| compound | symmetry | method | remark | ΔE_mix vs. Pban HfZrO4 and Pban TiZrO4 [meV per atom] |
|---|---|---|---|---|
| HfTiZr2O8 | P-42m | DFT (LDA) | doubtful: it includes the strain energy of another functional's geometry | -9.048 |